Simulation summary

AuGaSe2 [R-3m]; DFT (PBEsol); elastic constant C44 4.17 GPa; Poisson's ratio (Hill average) 0.402
La2Mg2Sb2N [I4/mmm, tetragonal]; MACE-MPA-0 (machine-learned potential); elastic constant C44 32.13 GPa; Poisson's ratio (Hill average) 0.249; longitudinal speed of sound in a polycrystal 4.452 km/s; transverse speed of sound in a polycrystal 2.574 km/s; elastic Debye temperature 292.9 K
W3TiC2N2 [P3m1, trigonal]; PET-OMat-S (machine-learned potential); elastic constant C44 193.8 GPa; Poisson's ratio (Hill average) 0.241; longitudinal speed of sound in a polycrystal 6.795 km/s; transverse speed of sound in a polycrystal 3.970 km/s; elastic Debye temperature 600.5 K
ordered YAs0.5P0.5 [P4/mmm, tetragonal]; SevenNet-0 (machine-learned potential); elastic constant C44 27.41 GPa; Poisson's ratio (Hill average) 0.291; longitudinal speed of sound in a polycrystal 5.120 km/s; transverse speed of sound in a polycrystal 2.780 km/s; elastic Debye temperature 320.0 K
Sr2VInAl2S8 [P-42m]; r2SCAN meta-GGA; elastic constant C44 14.39 GPa; largest spin moment on one atom 1.805 μB; Poisson's ratio (Hill average) 0.277; longitudinal speed of sound in a polycrystal 4.511 km/s; transverse speed of sound in a polycrystal 2.506 km/s; elastic Debye temperature 284.7 K
spinel Mg2GeO4; DFT (PBEsol); elastic constant C44 115.6 GPa; Poisson's ratio (Hill average) 0.254; longitudinal speed of sound in a polycrystal 8.370 km/s; transverse speed of sound in a polycrystal 4.807 km/s; elastic Debye temperature 736.2 K; vs measured: C44 = 126 GPa (spinel, single crystal, 298 K), longitudinal speed of sound = 8.54 km/s (spinel, polycrystal), transverse speed of sound = 4.9 km/s (spinel, polycrystal)
Cd5ScLu4 [P4/mmm, tetragonal]; PET-OMat-S (machine-learned potential); elastic constant C44 49.47 GPa; Poisson's ratio (Hill average) 0.274; longitudinal speed of sound in a polycrystal 3.401 km/s; transverse speed of sound in a polycrystal 1.897 km/s; elastic Debye temperature 217.3 K
Ir3Sc4 [R-3m, rhombohedral]; SevenNet-0 (machine-learned potential); elastic constant C44 32.58 GPa; Poisson's ratio (Hill average) 0.389; longitudinal speed of sound in a polycrystal 4.117 km/s; transverse speed of sound in a polycrystal 1.752 km/s; elastic Debye temperature 220.1 K
Ni3PdV2 [P4/mmm, tetragonal]; PET-OMat-S (machine-learned potential); elastic constant C44 103.7 GPa; Poisson's ratio (Hill average) 0.330; longitudinal speed of sound in a polycrystal 5.729 km/s; transverse speed of sound in a polycrystal 2.887 km/s; elastic Debye temperature 417.5 K
TiLi2I6 [P-31m, trigonal]; PET-OMAD-S+D3(BJ) (machine-learned potential); elastic constant C44 12.83 GPa; Poisson's ratio (Hill average) 0.244
Al4In2N5P [P3m1, trigonal]; MACE-MPA-0 (machine-learned potential); elastic constant C44 39.90 GPa; Poisson's ratio (Hill average) 0.333; Vickers hardness (empirical estimate) 7.787 GPa; longitudinal speed of sound in a polycrystal 6.805 km/s; transverse speed of sound in a polycrystal 3.402 km/s; elastic Debye temperature 475.8 K
AlCdPdHf [F-43m, cubic]; r2SCAN meta-GGA; elastic constant C44 49.73 GPa; Poisson's ratio (Hill average) 0.420
Cu4MnY2As3 [P-4m2, tetragonal]; SevenNet-l3i5 (machine-learned potential); elastic constant C44 25.92 GPa; Poisson's ratio (Hill average) 0.364; longitudinal speed of sound in a polycrystal 4.407 km/s; transverse speed of sound in a polycrystal 2.038 km/s; elastic Debye temperature 265.2 K
AlGa5Sb3As3 [P3m1, trigonal]; r2SCAN meta-GGA; elastic constant C44 33.46 GPa; Poisson's ratio (Hill average) 0.246; Vickers hardness (empirical estimate) 5.554 GPa; longitudinal speed of sound in a polycrystal 4.604 km/s; transverse speed of sound in a polycrystal 2.672 km/s; elastic Debye temperature 298.2 K
PdZr3Hf3Sb2 [P-62m, hexagonal]; PET-OMat-S (machine-learned potential); elastic constant C44 65.76 GPa; Poisson's ratio (Hill average) 0.317; longitudinal speed of sound in a polycrystal 4.317 km/s; transverse speed of sound in a polycrystal 2.233 km/s; elastic Debye temperature 267.0 K
Al5InAs4Sb2 [P3m1, trigonal]; DFT (PBEsol); elastic constant C44 24.40 GPa; Poisson's ratio (Hill average) 0.293; Vickers hardness (empirical estimate) 4.379 GPa; longitudinal speed of sound in a polycrystal 4.819 km/s; transverse speed of sound in a polycrystal 2.608 km/s; elastic Debye temperature 293.5 K
CdPb4Se5 [I4/mmm, tetragonal]; MACE-MPA-0 (machine-learned potential); elastic constant C44 13.14 GPa; Poisson's ratio (Hill average) 0.279; longitudinal speed of sound in a polycrystal 2.975 km/s; transverse speed of sound in a polycrystal 1.647 km/s; elastic Debye temperature 177.7 K
BeRbP [P6_3/mmc, hexagonal]; PET-OMAD-S (machine-learned potential); elastic constant C44 22.28 GPa; Poisson's ratio (Hill average) 0.174; longitudinal speed of sound in a polycrystal 5.279 km/s; transverse speed of sound in a polycrystal 3.317 km/s; elastic Debye temperature 389.7 K
MgCd5SSe5 [P3m1, trigonal]; PET-MAD-S 1.6 (machine-learned potential); elastic constant C44 14.49 GPa; Poisson's ratio (Hill average) 0.350; longitudinal speed of sound in a polycrystal 3.778 km/s; transverse speed of sound in a polycrystal 1.815 km/s; elastic Debye temperature 200.6 K
TlSr3 [P4/mmm, tetragonal], in the Sr3Al lattice; HSE06 hybrid DFT; elastic constant C44 16.02 GPa; Poisson's ratio (Hill average) 0.263; longitudinal speed of sound in a polycrystal 2.831 km/s; transverse speed of sound in a polycrystal 1.606 km/s; elastic Debye temperature 151.5 K
TaTiW2 [Fm-3m]; DFT (PBEsol); elastic constant C44 72.34 GPa; Poisson's ratio (Hill average) 0.361; longitudinal speed of sound in a polycrystal 4.621 km/s; transverse speed of sound in a polycrystal 2.155 km/s; elastic Debye temperature 286.6 K
RbGeBi [P6_3mc, hexagonal]; r2SCAN meta-GGA; elastic constant C44 14.07 GPa; Poisson's ratio (Hill average) 0.250; longitudinal speed of sound in a polycrystal 2.838 km/s; transverse speed of sound in a polycrystal 1.638 km/s; elastic Debye temperature 163.4 K
ZnCaGe2O6 [R-3, rhombohedral]; rigid-ion Morse (force field); elastic constant C44 31.41 GPa; Poisson's ratio (Hill average) 0.276; longitudinal speed of sound in a polycrystal 6.504 km/s; transverse speed of sound in a polycrystal 3.617 km/s; elastic Debye temperature 519.0 K
CdPb2STe2 [I4/mmm, tetragonal]; SevenNet-0 (machine-learned potential); elastic constant C44 3.86 GPa; Poisson's ratio (Hill average) 0.299
ordered TiTa0.5Nb0.5Co6 [P4/mmm, tetragonal]; SevenNet-0 (machine-learned potential); elastic constant C44 92.49 GPa; Poisson's ratio (Hill average) 0.367; longitudinal speed of sound in a polycrystal 5.369 km/s; transverse speed of sound in a polycrystal 2.460 km/s; elastic Debye temperature 362.1 K
ordered CdS0.25Se0.5Te0.25 [P4/mmm, tetragonal]; MACE-MPA-0 (machine-learned potential); elastic constant C44 21.61 GPa; Poisson's ratio (Hill average) 0.295; longitudinal speed of sound in a polycrystal 3.456 km/s; transverse speed of sound in a polycrystal 1.863 km/s; elastic Debye temperature 213.1 K
Sr4SSe3 [P4/mmm]; SevenNet-0 (machine-learned potential); elastic constant C44 18.08 GPa; Poisson's ratio (Hill average) 0.273; longitudinal speed of sound in a polycrystal 4.173 km/s; transverse speed of sound in a polycrystal 2.333 km/s; elastic Debye temperature 247.6 K
Li2MgCdN2 [R3m]; PET-OMat-S (machine-learned potential); elastic constant C44 76.62 GPa; Poisson's ratio (Hill average) 0.262; longitudinal speed of sound in a polycrystal 6.220 km/s; transverse speed of sound in a polycrystal 3.530 km/s; elastic Debye temperature 514.6 K
ordered ZnS0.25Se0.25Te0.5 [I-42m, tetragonal]; PET-MAD-S 1.6 (machine-learned potential); elastic constant C44 36.24 GPa; Poisson's ratio (Hill average) 0.288; longitudinal speed of sound in a polycrystal 4.159 km/s; transverse speed of sound in a polycrystal 2.269 km/s; elastic Debye temperature 258.7 K
AlPtFe [P6_3/mmc, hexagonal]; MACE-MPA-0 (machine-learned potential); elastic constant C44 22.63 GPa; Poisson's ratio (Hill average) 0.393
In2MgS3 [P-3m1, trigonal], in the MgY2S3 lattice; PET-OMat-S (machine-learned potential); elastic constant C44 33.94 GPa; Poisson's ratio (Hill average) 0.313; longitudinal speed of sound in a polycrystal 4.945 km/s; transverse speed of sound in a polycrystal 2.581 km/s; elastic Debye temperature 315.6 K
In3SrBa2Si3H3 [R3, rhombohedral]; MACE-MPA-0 (machine-learned potential); elastic constant C44 34.05 GPa; Poisson's ratio (Hill average) 0.238; longitudinal speed of sound in a polycrystal 4.106 km/s; transverse speed of sound in a polycrystal 2.408 km/s; elastic Debye temperature 281.6 K